Computed values

Calculations on GeSi2C2Sn (Imm2) with WC (remark: doubtful: it includes the strain energy of another functional's geometry) yield a formation enthalpy of 0.2 eV per atom.
Calculations on CuInBr2I2 (P2/m) with MACE-MPA-0+D3(BJ) (machine-learned potential) yield a formation enthalpy of -0.7 eV per atom.
With GGA-PBEsol, we obtain for WNbSi4 (I41/amd) a formation enthalpy of -0.5 eV per atom.
With PET-OMat-S (machine-learned potential), we obtain for CdZnSeTe (P3m1) a formation enthalpy of -0.5 eV per atom.
Calculations on V3Pd12Cu8P6 (Fm-3m) with GGA-PBE yield a formation enthalpy of -0.2 eV per atom.
Calculations on BAl2AsSb2 (Cm) with WC (remark: doubtful: it includes the strain energy of another functional's geometry) yield a formation enthalpy of 0.0 eV per atom.
Calculations on LaCo3Si2 (P6/mmm) with LAK (remark: doubtful: it includes the strain energy of another functional's geometry) yield a formation enthalpy of -0.3 eV per atom.
Calculations on LiCrP2O7 (P21) with PBE+U yield a formation enthalpy of -2.7 eV per atom.
With LDA, we obtain for NbTi3O8 (C222) (remark: doubtful: it includes the strain energy of another functional's geometry) a formation enthalpy of -3.3 eV per atom.
Calculations on Fe2Co6NiSi3 (I4/mmm) with MACE-MPA-0 (machine-learned potential) yield a formation enthalpy of -0.3 eV per atom.
Calculations on Sc2InBN4 (P2/m) with r²SCAN (remark: doubtful: it includes the strain energy of another functional's geometry) yield a formation enthalpy of -1.0 eV per atom.
With r²SCAN, we obtain for Ga3As2Sb (P2/m) a formation enthalpy of 0.0 eV per atom.
Calculations on TiVCr2C2 (P4mm) with SevenNet-0 (machine-learned potential) yield a formation enthalpy of -0.5 eV per atom.
Calculations on Pd2RuNiGe2 (P-6m2) with optB86b-vdW (remark: doubtful: it includes the strain energy of another functional's geometry) yield a formation enthalpy of -0.2 eV per atom.
With GGA-PBEsol, we obtain for ScAlN2 (C2/m) (remark: doubtful: it includes the strain energy of another functional's geometry) a formation enthalpy of -1.6 eV per atom.
With MACE-MPA-0+D3(BJ) (machine-learned potential), we obtain for BaSr2Ti3O9 (P4/mmm) a formation enthalpy of -3.4 eV per atom.